Crystal & System & Functional & Remark & Direct multiphonon-emission cross section for valence-band hole capture at 300 K, q = 0 [cm²] \\
\hline
4H-silicon carbide & arsenic–chlorine complex (AsSi–ClC), hexagonal-site C plus hexagonal-site Si, spin moment 1 μB at q = +1, 0 μB at q = 0 & r2SCAN + one-dimensional multiphonon theory with HSE06 coupling & depends on the cell's size; from an extrapolated curve; other routes probably dominate; such values missed their lab check badly, and real capture can be far faster & 2.4e-24 \\